First-principles data

crystal	symmetry	theory	bulk modulus B0 [GPa]
RuScSi	Pnma	DFT-r2SCAN	162
Ga2Ni2Ge	P-3m1	DFT-r2SCAN	132